Simulation summary

Mn4FeCo10Si5 (space group R-3m, no. 166) / r2SCAN / volume magnetization μ_0M: 1.39 T / electron spin polarisation at ε_F: 100 %
MoNi2Pt9 (space group P4/mmm, no. 123) / r2SCAN / volume magnetization μ_0M: 0.29 T / electron spin polarisation at ε_F: -20 %
Sr2LaAl2O7 (space group I4/mmm, no. 139) / r2SCAN / volume magnetization μ_0M: 0.081 T / electron spin polarisation at ε_F: -96 %
CsCl-type YbIr / r2SCAN / volume magnetization μ_0M: 0.20 T / electron spin polarisation at ε_F: -78 %
Sc6ZrIn5 (space group Immm, no. 71) / r2SCAN / volume magnetization μ_0M: 0.11 T / electron spin polarisation at ε_F: 25 %
Rb2Cr2TiSe6 (space group C2/m, no. 12) / r2SCAN+rVV10 / volume magnetization μ_0M: 0.25 T
LiCaCrF6 (space group P-31c) / r2SCAN+U / volume magnetization μ_0M: 0.32 T
Nb2VGa2 (space group P4/mbm, no. 127) / r2SCAN / volume magnetization μ_0M: 0.044 T / electron spin polarisation at ε_F: -13 %
Ni7Ga (space group P-6m2, no. 187) / r2SCAN / volume magnetization μ_0M: 0.55 T / electron spin polarisation at ε_F: -73 %
KSr2NpCl8 (space group Pmmm, no. 47) / r2SCAN+rVV10 / volume magnetization μ_0M: 0.14 T
Sr2NiPtO6 (space group P2_1/c, no. 14) / r2SCAN+U / volume magnetization μ_0M: 0.38 T / electron spin polarisation at ε_F: -100 %
Y4FeGa12 (space group Im-3m, no. 229) / r2SCAN / volume magnetization μ_0M: 0.071 T / electron spin polarisation at ε_F: -38 %